{"compound": "Cu2Mn2AsSb", "space_group": "P21/m", "method": "DFT (PBE)", "net spin moment [Bohr magnetons per atom]": 1.23}
{"compound": "WMoS4", "system": "sheet", "method": "HSE06@PBE", "electron affinity (EA) [eV]": 3.60}
{"compound": "InGaS2", "space_group": "P4/mmm", "method": "DFT (PBE)", "lowest Γ-point phonon frequency excluding acoustic modes (imaginary reported as negative) [cm⁻¹]": 54.21}
{"compound": "SrCaCu2O4", "space_group": "P4/mmm", "system": "+0.5% biaxial strain in the (001) plane", "method": "PW91", "DOS within ~0.2 eV of EF [states/eV per atom]": 0.182}
{"compound": "InGaPSb", "space_group": "Pmm2", "method": "r2SCAN meta-GGA", "V/N [Å^3/atom]": 27.2}
{"compound": "ordered InP0.5As0.5", "space_group": "P3m1", "system": "-1% uniaxial strain along [0001]", "method": "PET-OMat-S (machine-learned potential)", "lowest Γ-point phonon frequency excluding acoustic modes (imaginary reported as negative) [cm⁻¹]": 44.57}
{"compound": "CdCl2-type cobalt chloride", "space_group": "R-3m", "method": "rVV10", "net spin moment [Bohr magnetons per atom]": 1.00}
{"compound": "WNbTe4", "system": "sheet, +1% biaxial strain in its plane", "method": "DFT (PBEsol)", "DOS within ~0.2 eV of EF [states/eV per atom]": 0.677, "ΔE vs. the undeformed cell [meV atom⁻¹]": 1.968, "mean in-plane stress (σxx + σyy)/2 (negative in compression) [N/m]": 0.937}